Computed values

RuSi (space group Pm-3m), Cl trapped at a vacancy of Ru / PBEsol on rescaled r²SCAN geometries (remark: not checked against measurements; the small cell strains the interstitial, raising its energy) / log10 of the vacancy concentration per host atom required to trap 50% of the Cl at 100 °C -66.8 / log10 of the vacancy concentration per host atom required to trap 50% of the Cl at 400 °C -37.7 / log10 of the vacancy concentration per host atom required to trap 50% of the Cl at 800 °C -24.2
AlMo3 (space group Pm-3n), one Cl atom captured by the Al monovacancy / r²SCAN+rVV10 on rescaled r²SCAN geometries (remark: not checked against measurements) / log10 of the vacancy concentration per host atom required to trap 50% of the Cl at 100 °C -80.3 / log10 of the vacancy concentration per host atom required to trap 50% of the Cl at 400 °C -45.5 / log10 of the vacancy concentration per host atom required to trap 50% of the Cl at 800 °C -29.3
AlCo (space group Pm-3m), one Cl atom captured by the Co monovacancy / r²SCAN+rVV10 on rescaled r²SCAN geometries (remark: not checked against measurements; run without spin, though r2SCAN would give the crystal moments; the small cell strains the interstitial, raising its energy) / log10 of the vacancy concentration per host atom required to trap 50% of the Cl at 100 °C -55.1 / log10 of the vacancy concentration per host atom required to trap 50% of the Cl at 400 °C -31.0 / log10 of the vacancy concentration per host atom required to trap 50% of the Cl at 800 °C -19.9
W (space group Im-3m), one chlorine atom captured by a single vacancy / r²SCAN+rVV10 on rescaled r²SCAN geometries (remark: not checked against measurements) / log10 of the vacancy concentration per host atom required to trap 50% of the Cl at 100 °C -104.5 / log10 of the vacancy concentration per host atom required to trap 50% of the Cl at 400 °C -58.4 / log10 of the vacancy concentration per host atom required to trap 50% of the Cl at 800 °C -37.0
Ta2N (space group P-31m), one Cl atom captured by the N monovacancy, most stable of the nonequivalent N vacancy sites / r2SCAN (remark: not checked against measurements; the lowest interstitial has a host atom off its site, which may take a high barrier to reach) / log10 of the vacancy concentration per host atom required to trap 50% of the Cl at 100 °C -33.8 / log10 of the vacancy concentration per host atom required to trap 50% of the Cl at 400 °C -18.9 / log10 of the vacancy concentration per host atom required to trap 50% of the Cl at 800 °C -11.9
Pd (space group Fm-3m), one chlorine atom captured by a single vacancy / RPBE on rescaled r²SCAN geometries (remark: not checked against measurements; run without spin, though r2SCAN would give the crystal moments) / log10 of the vacancy concentration per host atom required to trap 50% of the Cl at 100 °C -40.3 / log10 of the vacancy concentration per host atom required to trap 50% of the Cl at 400 °C -23.3 / log10 of the vacancy concentration per host atom required to trap 50% of the Cl at 800 °C -15.4
Ta (space group Im-3m), one chlorine atom captured by a single vacancy / RPBE on rescaled r²SCAN geometries (remark: not checked against measurements) / log10 of the vacancy concentration per host atom required to trap 50% of the Cl at 100 °C -42.9 / log10 of the vacancy concentration per host atom required to trap 50% of the Cl at 400 °C -24.1 / log10 of the vacancy concentration per host atom required to trap 50% of the Cl at 800 °C -15.5
Ru2Al3 (space group I4/mmm), Cl trapped at a vacancy of Al, the lowest of the inequivalent Al sites / r2SCAN (remark: not checked against measurements) / log10 of the vacancy concentration per host atom required to trap 50% of the Cl at 100 °C -62.3 / log10 of the vacancy concentration per host atom required to trap 50% of the Cl at 400 °C -34.8 / log10 of the vacancy concentration per host atom required to trap 50% of the Cl at 800 °C -22.1